DFT results

A 2D form of LaYGeI2 (ε_biax = -0.75% in plane) was studied in LDA (VWN) (remark: doubtful: the gap is so narrow that the bands may be inverted), where its m_e* equals 0.22 m0.